Computed values

We ran r²SCAN on a (10-13) slab of ZrAuGa (P-6m2) and found that its surface energy σ is 1.6 J/m2. When MnSi3 on a-Al2O3 is calculated with r²SCAN (remark: a learned potential made the glass), the work function of the separated electrode is 4.71 eV and the unrelaxed W_sep is 1.25 J/m2.